DFT results

a single Cu adatom on monolayer h-BN under 1.5% of biaxial tension by rev-vdW-DF2 (remark: the same calculation in r2SCAN+rVV10 missed its lab check on metal adatoms) -> adsorption energy from the free atom (negative if bound) -0.385 eV
a single W adatom on Cu(111) with Ni in a quarter of its top layer by PBEsol (remark: the same calculation in r2SCAN+rVV10 missed its lab check on metal adatoms; the added element's arrangement is assumed) -> adsorption energy from the free atom (negative if bound) -4.453 eV
platinum adatom on aluminum (100) by r²SCAN+rVV10 (remark: this method missed its lab check on metal adatoms; the adatom is partly embedded, or the surface buckles under it) -> adsorption energy from the free atom (negative if bound) -7.855 eV
carbon adatom on ruthenium (10-10) by r²SCAN+rVV10 (remark: not checked against measurements; the slab's magnetism may be an artefact) -> adsorption energy from the free atom (negative if bound) -7.282 eV
isolated Bi adatom on the bare RuAl(110) surface by rev-vdW-DF2 (remark: the same calculation in r2SCAN+rVV10 missed its lab check on metal adatoms) -> adsorption energy from the free atom (negative if bound) -3.966 eV
lone Bi adatom on an octahedrally coordinated (1T) ZrS2 monolayer by HSE06+D3(BJ)//r²SCAN+rVV10 (remark: the same calculation in r2SCAN+rVV10 missed its lab check on metal adatoms) -> adsorption energy from the free atom (negative if bound) -0.961 eV
a single W adatom on Mo(110) with Mn in a quarter of its top layer by PBEsol (remark: the same calculation in r2SCAN+rVV10 missed its lab check on metal adatoms; the added element's arrangement is assumed) -> adsorption energy from the free atom (negative if bound) -7.699 eV
oxygen adatom on rhodium (100) by r²SCAN+rVV10 (remark: not checked against measurements; the program warned about an electronic state) -> adsorption energy from the free atom (negative if bound) -5.151 eV
one Sn adatom on Si(111):Cl (one Cl on each surface Si) by PBEsol (remark: the same calculation in r2SCAN+rVV10 missed its lab check on metal adatoms; the adatom is metastable, as it's lower once it enters or rearranges the surface) -> adsorption energy from the free atom (negative if bound) -1.392 eV
one Ti atom adsorbed on the bare (0001) surface of α-Al2O3 by PBEsol (remark: the same calculation in r2SCAN+rVV10 missed its lab check on metal adatoms) -> adsorption energy from the free atom (negative if bound) -3.617 eV
a single V adatom on Ir(100) by r²SCAN+rVV10 (remark: this method missed its lab check on metal adatoms) -> adsorption energy from the free atom (negative if bound) -6.104 eV
isolated Ni adatom on the bare TiC(100) surface by RPBE (remark: the same calculation in r2SCAN+rVV10 missed its lab check on metal adatoms) -> adsorption energy from the free atom (negative if bound) -2.819 eV
individual Ti adatom on W(110) at +1.5% (tensile) in-plane biaxial strain by RPBE (remark: the same calculation in r2SCAN+rVV10 missed its lab check on metal adatoms) -> adsorption energy from the free atom (negative if bound) -5.051 eV
platinum adatom on magnesium (0001) by r²SCAN+rVV10 (remark: this method missed its lab check on metal adatoms; the adatom is metastable, as it's lower once it enters or rearranges the surface) -> adsorption energy from the free atom (negative if bound) -5.821 eV
isolated Nb adatom on the bare TaC(100) surface by r²SCAN+rVV10 (remark: this method missed its lab check on metal adatoms) -> adsorption energy from the free atom (negative if bound) -4.258 eV
single Fe adatom on bare α-quartz SiO2(0001), closed by siloxane bridges by PBEsol (remark: the same calculation in r2SCAN+rVV10 missed its lab check on metal adatoms) -> adsorption energy from the free atom (negative if bound) -0.161 eV
a single Y adatom on monolayer WS2 by HSE06+D3(BJ)//r²SCAN+rVV10 (remark: the same calculation in r2SCAN+rVV10 missed its lab check on metal adatoms) -> adsorption energy from the free atom (negative if bound) -1.954 eV
single Au adatom on monolayer WSe2 under 3% of biaxial tension by HSE06+D3(BJ)//r²SCAN+rVV10 (remark: the same calculation in r2SCAN+rVV10 missed its lab check on metal adatoms) -> adsorption energy from the free atom (negative if bound) -0.938 eV
a single Bi adatom on Ni(100) by RPBE (remark: the same calculation in r2SCAN+rVV10 missed its lab check on metal adatoms) -> adsorption energy from the free atom (negative if bound) -3.586 eV
a single Ni adatom on bare anatase TiO2(101) by HSE06+D3(BJ)//r²SCAN+rVV10 (remark: the same calculation in r2SCAN+rVV10 missed its lab check on metal adatoms; the adatom is metastable, as it's lower once it enters or rearranges the surface; it lies within the top layers, so is no ordinary adatom; the program warned about an electronic state) -> adsorption energy from the free atom (negative if bound) -2.378 eV
iron adatom on platinum (100) by PBEsol (remark: the same calculation in r2SCAN+rVV10 missed its lab check on metal adatoms) -> adsorption energy from the free atom (negative if bound) -5.914 eV